At the r2SCAN level, Ga2InP3 [P3m1] (under biaxial strain of +1.6% in the (0001) plane) shows an energy relative to the unstrained structure of 5.951 meV/atom and an average in-plane normal stress (+ tensile, − compressive) of 2.672 GPa. According to MACE-MPA-0 (machine-learned potential), Rb2TlInO4 [P2/m] (+2% biaxial strain in the (010) plane, other dimensions held) has an energy relative to the unstrained structure of 6.269 meV/atom and an average in-plane normal stress (+ tensile, − compressive) of 2.831 GPa.